Computed values

According to DD-PBE0 on HSE06 geometries, substitutional Mg on the Si site (Mg_Si) in 3C-SiC (3C polytype, charge +1, spin 3/2, about Td symmetry, nucleus: Si with 4 C at 1.88 to 1.89 Å, 3.58 Å from the atom with the most spin, mean of 6 alike) has a net spin on the atom (in its Voronoi cell) of 0.000 electrons.